First-principles data

Crystal & Space group & Method & Result \\
\hline
Lu$_{2}$BaO$_{4}$ & Fd$\bar{3}$m & r2SCANh & formation energy -3.5 eV/atom \\
K$_{2}$ZrB$_{2}$O$_{6}$ & R$\bar{3}$m & r2SCAN+rVV10 & formation energy -2.9 eV/atom \\
CrO$_{2}$H & R3m & r2SCAN & shear modulus 52 GPa; Young's modulus 137 GPa \\
CrAcAsH & P4/nmm & r2SCAN & largest atomic moment 3.53 μB; magnetisation 0.00 T; size of the spin polarisation at Fermi level 0.0 %; lead of parallel spins over the best other order -563 meV per magnetic atom \\